{"formula": "BaCu11Al2", "sg": "Ibam", "xc": "r²SCAN", "E_surf for the lowest-energy termination of the most easily formed face [J m-2]": 0.63, "electron work function for the energetically most favorable surface orientation and termination [eV]": 2.09}
{"formula": "tetragonal SrSc34O6N29", "sg": "I4/m, #87", "xc": "r²SCAN", "E_surf for the lowest-energy termination of the most easily formed face [J m-2]": 1.11}
{"formula": "trigonal LiEr3Ir2", "sg": "P-3m1, #164", "xc": "r²SCAN", "E_surf for the lowest-energy termination of the most easily formed face [J m-2]": 0.93, "electron work function for the energetically most favorable surface orientation and termination [eV]": 3.53, "exposed Ir fraction on the most stable surface (top view) [%]": 0.00}
{"formula": "hexagonal La4CuGaAs2F2", "sg": "P63/mmc, #194", "xc": "r²SCAN", "E_surf for the lowest-energy termination of the most easily formed face [J m-2]": 0.58, "electron work function for the energetically most favorable surface orientation and termination [eV]": 1.63}
{"formula": "monoclinic Sr2YS3", "sg": "C2/m, #12", "xc": "r2SCAN+rVV10", "E_surf for the lowest-energy termination of the most easily formed face [J m-2]": 0.66}
{"formula": "rhombohedral CaYO2", "sg": "R-3m, #166", "xc": "r²SCAN", "E_surf for the lowest-energy termination of the most easily formed face [J m-2]": 0.61, "electron work function for the energetically most favorable surface orientation and termination [eV]": 3.40}
{"formula": "Nb3Ir", "sg": "Pm-3n", "xc": "r²SCAN", "E_surf for the lowest-energy termination of the most easily formed face [J m-2]": 2.72, "exposed Ir fraction on the most stable surface (top view) [%]": 22}
{"formula": "orthorhombic Sr2MgPt2", "sg": "Immm, #71", "xc": "r²SCAN", "E_surf for the lowest-energy termination of the most easily formed face [J m-2]": 0.60, "electron work function for the energetically most favorable surface orientation and termination [eV]": 2.60}
{"formula": "tetragonal BaTa18Mo16As4", "sg": "P4/mmm, #123", "xc": "r2SCAN+rVV10", "E_surf for the lowest-energy termination of the most easily formed face [J m-2]": 0.86, "electron work function for the energetically most favorable surface orientation and termination [eV]": 2.06}
{"formula": "KYPt7", "sg": "R-3m", "xc": "r²SCAN", "E_surf for the lowest-energy termination of the most easily formed face [J m-2]": 0.52}
{"formula": "Cs2ZnInBi2", "sg": "Ibam", "xc": "r2SCAN+rVV10", "E_surf for the lowest-energy termination of the most easily formed face [J m-2]": 0.16, "electron work function for the energetically most favorable surface orientation and termination [eV]": 1.41}
{"formula": "rhombohedral Y4N3", "sg": "R-3m, #166", "xc": "r2SCAN+rVV10", "E_surf for the lowest-energy termination of the most easily formed face [J m-2]": 1.42, "electron work function for the energetically most favorable surface orientation and termination [eV]": 4.40}
{"formula": "hexagonal BaNb16V9Cr12Si8", "sg": "P-6m2, #187", "xc": "r²SCAN", "E_surf for the lowest-energy termination of the most easily formed face [J m-2]": 0.11, "electron work function for the energetically most favorable surface orientation and termination [eV]": 2.20}
{"formula": "orthorhombic BaSc4Os2Sn", "sg": "Cmcm, #63", "xc": "r2SCAN+rVV10", "E_surf for the lowest-energy termination of the most easily formed face [J m-2]": 0.33, "electron work function for the energetically most favorable surface orientation and termination [eV]": 2.08}
{"formula": "monoclinic BaLa5Hf12N18", "sg": "C2/m, #12", "xc": "r²SCAN", "E_surf for the lowest-energy termination of the most easily formed face [J m-2]": 0.78, "electron work function for the energetically most favorable surface orientation and termination [eV]": 2.95}
{"formula": "tetragonal BaNbCN", "sg": "P4/nmm, #129", "xc": "r²SCAN", "E_surf for the lowest-energy termination of the most easily formed face [J m-2]": 0.47, "electron work function for the energetically most favorable surface orientation and termination [eV]": 0.94}
{"formula": "BaTh3RuS3", "sg": "P4/mmm", "xc": "r2SCAN+rVV10", "E_surf for the lowest-energy termination of the most easily formed face [J m-2]": 0.48}
{"formula": "CsSc3Te4", "sg": "P-3m1", "xc": "r²SCAN", "E_surf for the lowest-energy termination of the most easily formed face [J m-2]": 0.33, "electron work function for the energetically most favorable surface orientation and termination [eV]": 1.77}
{"formula": "Ca4Y2InO4", "sg": "I4/mmm", "xc": "r²SCAN", "E_surf for the lowest-energy termination of the most easily formed face [J m-2]": 0.79}
{"formula": "orthorhombic Ta7PtB8", "sg": "Pmmn, #59", "xc": "r²SCAN", "E_surf for the lowest-energy termination of the most easily formed face [J m-2]": 2.32, "electron work function for the energetically most favorable surface orientation and termination [eV]": 5.45, "exposed Pt fraction on the most stable surface (top view) [%]": 78}
{"formula": "monoclinic CsSc3HfS6", "sg": "P21/m, #11", "xc": "r²SCAN", "E_surf for the lowest-energy termination of the most easily formed face [J m-2]": 0.20, "electron work function for the energetically most favorable surface orientation and termination [eV]": 0.77}
{"formula": "hexagonal Ba3CrN3", "sg": "P63/m, #176", "xc": "r²SCAN", "E_surf for the lowest-energy termination of the most easily formed face [J m-2]": 0.50, "electron work function for the energetically most favorable surface orientation and termination [eV]": 2.41}
{"formula": "orthorhombic Sr6Ge5N2", "sg": "Pmmn, #59", "xc": "r²SCAN", "E_surf for the lowest-energy termination of the most easily formed face [J m-2]": 0.72, "electron work function for the energetically most favorable surface orientation and termination [eV]": 2.97}
{"formula": "SrY3O5", "sg": "Cmcm", "xc": "r2SCAN+rVV10", "E_surf for the lowest-energy termination of the most easily formed face [J m-2]": 0.90}